## trigonal Al₃Pd₂ (P-3m1), freestanding NW (wire axis ∥ [2-1-10], D = 0.76 nm), wire stoichiometry Al₇Pd₅, 12 atoms in the 1D unit cell, temperature 300 K, axial current flow
PBEsol on rescaled r²SCAN geometries results
remark: not checked against measurements; partly reconstructed from the ideal cut
ballistic conductance at E − EF = -0.2 eV: 2.66 G₀
ballistic conductance at E − EF = -0.1 eV: 2.26 G₀
ballistic conductance at E − EF = +0.1 eV: 3.30 G₀
ballistic conductance at E − EF = +0.2 eV: 3.14 G₀

## Cu3Al (Pmmn), free-standing 0.98 nm diameter [001] nanowire, with the a axis shorter than b, 28 atoms per repeat, as Al7Cu21, 300 K, current along the wire
PBEsol on rescaled r²SCAN geometries results
remark: not checked against measurements
ballistic conductance at E − EF = -0.2 eV: 7.32 G₀
ballistic conductance at E − EF = -0.1 eV: 7.79 G₀
ballistic conductance at E − EF = +0.1 eV: 6.87 G₀
ballistic conductance at E − EF = +0.2 eV: 6.52 G₀

## Al3Hf (I4/mmm), free-standing 0.79 nm diameter [110] nanowire, D022 structure, 16 atoms per repeat, as Al12Hf4, 300 K, current along the wire
PBEsol + non-self-consistent spin-orbit coupling on rescaled r²SCAN geometries results
remark: not checked against measurements; gapped, so only thermal carriers conduct and the value is very unsure; run without spin, though it may be magnetic
ballistic conductance Gb: 1.22 G₀
Sharvin conductance per unit area: 0.193 ×10¹⁵ S/m²
conductance per unit cross section relative to bulk in the ballistic limit: 0.423
relative conductivity σ/σ_bulk (constant-τ approximation, same τ for both): 0.134

## cubic rhodium aluminide (Pm-3m), freestanding NW (wire axis ∥ [110], D = 1.2 nm), wire stoichiometry Al₁₈Rh₁₈, 36 atoms in the 1D unit cell, temperature 300 K, axial current flow
r2SCAN meta-GGA results
remark: not checked against measurements; magnetic here, unlike the bulk, perhaps spuriously; another spin state competes
ballistic conductance at E − EF = +0.2 eV: 7.91 G₀

## cubic tantalum(III) nitride (Fm-3m), freestanding NW (wire axis ∥ [111], D = 0.65 nm), wire stoichiometry Ta₁₂N₁₂, 24 atoms in the 1D unit cell, temperature 300 K, axial current flow
r2SCAN meta-GGA results
remark: not checked against measurements; partly reconstructed from the ideal cut; magnetic here, unlike the bulk, perhaps spuriously; functionals differ widely on its moments; another spin state competes; gapped, so only thermal carriers conduct and the value is very unsure
ballistic conductance Gb: 0.0081 G₀
Sharvin conductance per unit area: 0.0019 ×10¹⁵ S/m²
conductance per unit cross section relative to bulk in the ballistic limit: 0.0011
relative conductivity σ/σ_bulk (constant-τ approximation, same τ for both): 0.0001

## Al3Zr (I4/mmm), free-standing 0.56 nm diameter [110] nanowire, D023 structure, 8 atoms per repeat, as Al6Zr2, 300 K, current along the wire
PBEsol on rescaled r²SCAN geometries results
remark: not checked against measurements; partly reconstructed from the ideal cut
ballistic conductance at E − EF = -0.2 eV: 3.52 G₀
ballistic conductance at E − EF = -0.1 eV: 2.73 G₀
ballistic conductance at E − EF = +0.1 eV: 2.98 G₀
ballistic conductance at E − EF = +0.2 eV: 3.00 G₀

## cubic gold dialuminide (Fm-3m), freestanding NW (wire axis ∥ [100], D = 0.96 nm), wire stoichiometry Al₁₆Au₈, 24 atoms in the 1D unit cell, temperature 300 K, axial current flow
RPBE on rescaled r²SCAN geometries results
remark: not checked against measurements
ballistic conductance Gb: 4.83 G₀
Sharvin conductance per unit area: 0.504 ×10¹⁵ S/m²
conductance per unit cross section relative to bulk in the ballistic limit: 0.693
relative conductivity σ/σ_bulk (constant-τ approximation, same τ for both): 0.408

## cubic columbium (Im-3m), freestanding NW (wire axis ∥ [100], D = 0.46 nm), temperature 300 K, axial current flow, 3 atoms in the 1D unit cell
RPBE on rescaled r²SCAN geometries results
remark: not checked against measurements; functionals differ widely on its moments
ballistic conductance Gb: 3.67 G₀
Sharvin conductance per unit area: 1.70 ×10¹⁵ S/m²
conductance per unit cross section relative to bulk in the ballistic limit: 0.898
relative conductivity σ/σ_bulk (constant-τ approximation, same τ for both): 0.844

## cubic trimolybdenum silicide (Pm-3n), freestanding NW (wire axis ∥ [111], D = 0.59 nm), wire stoichiometry Mo₁₂Si₄, 16 atoms in the 1D unit cell, temperature 300 K, axial current flow
RPBE on rescaled r²SCAN geometries results
remark: not checked against measurements; functionals differ widely on its moments; gapped, so only thermal carriers conduct and the value is very unsure
ballistic conductance Gb: 0.261 G₀
Sharvin conductance per unit area: 0.0722 ×10¹⁵ S/m²
conductance per unit cross section relative to bulk in the ballistic limit: 0.0944
relative conductivity σ/σ_bulk (constant-τ approximation, same τ for both): 0.0139
proportion of the ballistic conductance G_bal in the spin channel with the higher transmission: 52 %

## cubic triniobium aluminide (Pm-3n), freestanding NW (wire axis ∥ [110], D = 0.92 nm), wire stoichiometry Al₇Nb₂₁, 28 atoms in the 1D unit cell, temperature 300 K, axial current flow
PBEsol + non-self-consistent spin-orbit coupling on rescaled r²SCAN geometries results
remark: not checked against measurements; functionals differ widely on its moments; run without spin, though it may be magnetic
ballistic conductance at E − EF = -0.2 eV: 1.85 G₀
ballistic conductance at E − EF = -0.1 eV: 1.40 G₀
ballistic conductance at E − EF = +0.1 eV: 0.696 G₀
ballistic conductance at E − EF = +0.2 eV: 1.09 G₀

## tetragonal diplatinum silicide (I4/mmm), freestanding NW (wire axis ∥ [001], D = 0.77 nm), wire stoichiometry Pt₁₂Si₆, 18 atoms in the 1D unit cell, temperature 300 K, axial current flow
PBEsol on rescaled r²SCAN geometries results
remark: not checked against measurements; run without spin, though it may be magnetic
ballistic conductance Gb: 3.46 G₀
Sharvin conductance per unit area: 0.579 ×10¹⁵ S/m²
conductance per unit cross section relative to bulk in the ballistic limit: 0.576
relative conductivity σ/σ_bulk (constant-τ approximation, same τ for both): 0.122